First-principles data

DFT-r2SCAN run on A15 Ti3Sb finished: highest mode slope = 2.5 cm-1/GPa, highest mode Gruneisen parameter = 1.07, least Gruneisen parameter of modes from 50 cm-1 = 1.07, bulk modulus = 121 GPa
r2SCAN+rVV10 run on ordered Mg0.5Zn0.5Se in P-4m2, absolute temperature 300 K finished: cubic forces at classical thermal displacements percent of harmonic = 21, four phonon percent of heat carrying phonons scattering = 18, tunnelling percent of conductivity = 0.00
r2SCAN with spin–orbit coupling run on BaLaAgS3 in Cmcm, holes finished: highest power factor over relaxation time (300 K) = 11 ×10¹⁰ W/(m K² s), highest power factor over relaxation time (600 K) = 28 ×10¹⁰ W/(m K² s), highest power factor over relaxation time (900 K) = 40 ×10¹⁰ W/(m K² s)
r2SCAN+U run on NiV2O6 in C2/c, absolute temperature 300 K finished: cubic forces at classical thermal displacements percent of harmonic = 16, four phonon percent of heat carrying phonons scattering = 25, tunnelling percent of conductivity = 15
r2SCAN+rVV10 run on SnB2O3F2 in P31m finished: percent change of axes for 1 percent of volume (a) = 0.13, percent change of axes for 1 percent of volume (c) = 0.75
r2SCAN and r2SCAN+rVV10 run on Cs2PbCl6 in Fm-3m finished: static dielectric constant = 5.5
DFT-r2SCAN run on Lu2Ru2O7 in Fd-3m finished: highest mode slope = 4.8 cm-1/GPa, highest mode Gruneisen parameter = 1.43, least Gruneisen parameter of modes from 50 cm-1 = 0.45, bulk modulus = 216 GPa
HSE06 with spin–orbit coupling run on Sr4Bi2S in Cmce finished: undoped conductivity over relaxation time (300 K) = 3.6e-06 ×10¹⁸ per Ω m s, undoped conductivity over relaxation time (600 K) = 0.0046 ×10¹⁸ per Ω m s, undoped conductivity over relaxation time (900 K) = 0.067 ×10¹⁸ per Ω m s